First-principles data

formula, method, remark, result
CoAl(110) on top of IrO₂(110), r2SCAN+rVV10, this method failed its lab check, work of separation 3.05 J/m²; work of adhesion (at most twice the metal's surface energy) 3.05 J/m²; contact angle 82 degrees
rhombohedral LiCoO₂(101̄4) with a cubic SnTe(100) overlayer, r2SCAN+rVV10, -, work of separation 0.66 J/m²; shortest distance across 2.23 Å; interface dipole 0.21 eV
orthorhombic CuSe₂(101) with a cubic ScPt₃(100) overlayer, r2SCAN+rVV10, -, work of separation 2.50 J/m²; shortest distance across 2.40 Å; contact potential -0.59 eV
F-43m SiGe(110) on P21/c Pb2O3(100), r2SCAN+rVV10, -, work of separation 2.21 J/m²; shortest distance across 1.60 Å; interface dipole 0.36 eV
rhombohedral KHoS₂(101̄4) with a hexagonal PtSb(101̄0) overlayer, r2SCAN+rVV10, this method failed a lab check: work of separation, work of separation 0.42 J/m²
CrSbS₄ homobilayer, r2SCAN+rVV10, this method failed a lab check: work of separation, work of separation 0.271 J/m²
tetragonal CdZnTe₂(112) [zincblende (110)] with a rhombohedral LiPb(112̄0) overlayer, r2SCAN+rVV10, this method failed a lab check: work of separation, work of separation 0.59 J/m²
trigonal Pr₂O₂S(0001) with a tetragonal Sr₂Nb₅O₉(001) overlayer, r2SCAN+rVV10, this method failed a lab check: work of separation, work of separation 1.09 J/m²
hexagonal InGaO₃(0001) with an orthorhombic SrCO₃(001) overlayer, r2SCAN+rVV10, -, work of separation 0.90 J/m²; shortest distance across 1.96 Å; interface dipole -2.10 eV
tetragonal TiAl(101) with a cubic Pt(111) overlayer, r2SCAN+rVV10, -, work of separation 5.95 J/m²; shortest distance across 2.58 Å; contact potential 1.40 eV
cubic ScN(100) with a cubic LaBi(100) overlayer, r2SCAN+rVV10, this method failed a lab check: work of separation, work of separation 0.89 J/m²
hexagonal BN(0001) with a tetragonal PdS(110) overlayer, r2SCAN+rVV10, -, work of separation 0.24 J/m²; shortest distance across 3.23 Å; interface dipole 0.27 eV